Calculated properties

Formula & System & Method & Shortest Ag-Mo distance from the solute [Å] & net atomic charge of the Ag solute (Bader) [e] & Voronoi volume of the Ag solute [Å³] \\
\hline
bcc Mo Σ11 (113)[1-10] symmetric tilt grain boundary containing Ag & most stable site, one solute atom per 0.99 nm² & r²SCAN & 2.81 & -0.35 & 20.4 \\